Computed values

clean GaN(10-10) with adsorbed SiF4, 1.01 intact molecules per nm² by r2SCAN+rVV10 (remark: partly dissociated, with a bond stretched by over 18%) -> min. d(F–Ga), adsorbate F to surface Ga 1.92 Å, min. d(Si–N), adsorbate Si to surface N 1.73 Å, maximum change in Si–F bond length upon adsorption 0.359 Å